HfO₂ (space group No. 31)
functional: hybrid DFT (HSE06)
computed energy band gap: 5.4 eV
lab value: HfO2 (amorphous): band gap = 5.7 eV (electron energy loss spectroscopy)

normal spinel Al₂MgO₄, uniaxial strain ε = +1.6% along [110]
functional: rigid-ion Morse (force field)
energy difference ΔE with respect to the unstrained lattice: 1.583 meV/atom
stress along the uniaxial loading direction (positive for tension): 3.332 GPa

Al₂GeS (space group No. 122)
functional: DFT (LDA)
formation enthalpy: -0.5 eV/atom

CaLi₂S₄Si (space group No. 121)
functional: PET-MAD-S 1.6 (machine-learned potential)
lowest zone-center optical phonon frequency (negative if imaginary): 124.5 cm^-1

ZnIn4As4S (space group R3m)
functional: PET-OMat-S (machine-learned potential)
remark: without LO-TO splitting
top zone-centre optical mode: 282 cm^-1

Cu₂TeY₂ (space group No. 187)
functional: MACE-MPA-0 (machine-learned potential)
lowest zone-center optical phonon frequency (negative if imaginary): 79.11 cm^-1

CrMoV₂ (space group No. 216)
functional: HSE03
electronic density of states near the Fermi level (within about 0.2 eV): 0.814 states/eV per atom
mean Fermi speed: 5.268 10⁵ m/s

ScZrN (space group P-6m2), +1.5% biaxial strain in the (11-20) plane
functional: rev-vdW-DF2
atomic volume: 16 Å^3/atom

GeSiSn (space group No. 156)
functional: DFT (r2SCAN)
unit-cell parameter a: 4.173 Å
unit-cell parameter c: 10.23 Å
ρ: 4.723 g/cc
mean nearest-neighbour (NN) spacing: 2.495 Å

B₂Rh₃Sc (space group No. 191), applied [0001]–[11̄00] shear of +1.5%
functional: PET-OMAD-S (machine-learned potential)
energy difference ΔE with respect to the unstrained lattice: 0.924 meV/atom
tangential stress: 1.616 GPa

ordered Sc₀.₂₅Al₀.₇₅N (space group No. 6), +1% biaxial strain parallel to (100)
functional: DFT (r2SCAN)
computed energy band gap: 4.1 eV

Cd₃HgSeTe₃ (space group No. 156)
functional: r2SCAN50+SOC
computed energy band gap: 2.6 eV

BRu₃Ta (space group No. 221)
functional: DFT (PBEsol)
ρ(300 K): 15 μΩ-cm

Nb₅Zn (space group No. 189)
functional: DFT (r2SCAN)
remark: without LO-TO splitting
top zone-centre optical mode: 232 cm^-1

Cd₂SeTe₃Zn₂ (space group No. 5)
functional: hybrid DFT (HSE06)
atomic volume: 30 Å^3/atom

HfNbRuZn (space group I4/mmm)
functional: DFT (r2SCAN)
computed energy band gap: 0.0 eV

InNiRhY (space group No. 44)
functional: DFT (r2SCAN)
electronic density of states near the Fermi level (within about 0.4 eV): 0.664 states/eV per atom
max. Γ phonon freq. (computed cell): 197.9 cm^-1

CNb₂Pd (space group No. 166)
functional: DFT (PBEsol)
lowest zone-center optical phonon frequency (negative if imaginary): 84.06 cm^-1

CdMgS₃Zn (space group No. 8)
functional: MS0
electron band mass: 0.23 m_e

AlMgZn (space group No. 216)
functional: GAM
ΘD (elastic): 328.2 K

AgZr₃ (space group No. 139)
functional: DFT (LDA)
electronic density of states near the Fermi level (within about 0.2 eV): 1.059 states/eV per atom
mean Fermi speed: 2.971 10⁵ m/s

CaPtH4 (space group Immm)
functional: DFT (LDA)
hole eff. mass (directional harmonic avg.): 0.425 m_e

BeCu₂SiTe₄ (space group No. 121)
functional: hybrid DFT (HSE06)
computed energy band gap: 0.9 eV

Bi₂CeLi₃ (space group No. 164), -0.75% biaxial strain parallel to (101̄0)
functional: r2SCAN+SOC
magnetic moment: 0.2 μ_B/atom